* RbLiO (P4/nmm, No. 129): HSE theoretical smallest valence-to-conduction band separation at the same k-point 1.77 eV, theoretical band gap with SOC 1.75 eV, ρ 3.52 g/cm³, formation energy with respect to competing phases 32 meV per atom
* Bi2SeS2 (Pnma): HSE theoretical smallest valence-to-conduction band separation at the same k-point 1.85 eV